First-principles data

InGa3O6 [P-1], Ga on In's site
functional: r²SCAN, against HSE06's band edges
defect's donor level, below the conduction-band bottom: 2.99 eV
defect's deepest level, from the nearer band edge: 0.77 eV

intermetallic Pt2Sn(001) surface [#139]
functional: r²SCAN
work function: 4.69 eV

Sn4GeTe4Se [#160]
functional: r²SCAN+rVV10
density: 6.29 g/cm³
energy above competing phases: 28 meV/atom
cohesive energy: 3.32 eV/atom

palladium sulfide Pd13S2 [#2], (001) face
functional: RPBE
surface energy: 0.70 J/m2

niobium nitride Nb3N [#62], Cu_i defect
functional: r²SCAN
binding energy of one added Cu atom: -1.16 eV
volume that one added Cu atom takes up: 13.3 Å³
change of the cell's net moment with one Cu atom added: 0.00 μB

rock-salt scandium monoselenide(100) surface [#225]
functional: r²SCAN
work function: 3.11 eV

intermetallic HfNb6Mo2(11-2) surface [#12]
functional: r²SCAN
surface energy: 2.49 J/m2

intermetallic Fe6Ga2Al(11-20) surface [#164]
functional: r²SCAN
remark: perhaps lowered by a distortion
surface energy: 1.63 J/m2